Computed values

- Al2BP3 in Cm, neutral B vacancy (site 2 of 2), 72-atom cell, from the pure elements: GGA-PBEsol (remark: doubtful) formation energy 2.49 eV
- Zr2In9 in P-3, No. 147, V_In (q = 0) (10-fold site), in the indium-rich limit, using a cell of 33 atoms: GGA-PBEsol formation energy 0.36 eV
- Rh3PtGa2 in P2/m, No. 10, V_Pt (q = 0), 24-atom supercell, elemental reference states: optB88-vdW (remark: doubtful: it includes the strain energy of another functional's geometry) formation energy 1.30 eV
- CdPtRh2O6 in Cmmm, No. 65, Pt_Rh (q = 0), 30-atom supercell, elemental reference states: HSE06 hybrid DFT (remark: doubtful: it includes the strain energy of another functional's geometry) formation energy 0.21 eV
- Ta2NbWCo8 in P3m1, No. 156, C_i (q = 0), 36-atom supercell, elemental reference states: MACE-MPA-0 (machine-learned potential) formation energy 1.01 eV
- RbMgH2F in P4/mmm, No. 123, Mg_i (q = 0), 40-atom supercell, elemental reference states: MACE-MPA-0 (machine-learned potential) formation energy 5.39 eV
- ScZr7 in Immm, No. 71, O_i (q = 0), in the zirconium-rich limit, using a cell of 24 atoms: r2SCAN meta-GGA formation energy -6.01 eV
- barium iron tantalate (Ba2FeTaO6) in Fm-3m, No. 225, V_Fe (q = 0), 40-atom supercell, elemental reference states: MS-B86bl (remark: not the ground state; doubtful: it includes the strain energy of another functional's geometry) formation energy 6.79 eV
- Mg3Cd5Te8 in Pm, neutral Mg vacancy (site 3 of 3), 32-atom cell, from the pure elements: HSE06 hybrid DFT (remark: doubtful: it includes the strain energy of another functional's geometry) formation energy 4.24 eV
- La2Pd6B in P-3m1, neutral B interstitial, 27-atom cell, from the pure elements: r²SCAN+SOC (remark: doubtful: it includes the strain energy of another functional's geometry) formation energy 1.17 eV
- Y6As2PTe3 in P-1, neutral P-on-As antisite, 36-atom cell, from the pure elements: r2SCAN meta-GGA formation energy -0.17 eV
- Sn2Si4C5Ge in P2, No. 3, V_C (q = 0) (site 2 of 3), 48-atom supercell, elemental reference states: r2SCAN meta-GGA formation energy 1.50 eV